Computed values

r2SCAN run on MgMnCr₅Te₈ (magnesium manganese chromium telluride) (C2/m) finished: calculated energy band gap = 0.00 eV
HSE06 run on full-Heusler Fe₂NbAl finished: calculated energy band gap = 1.18 eV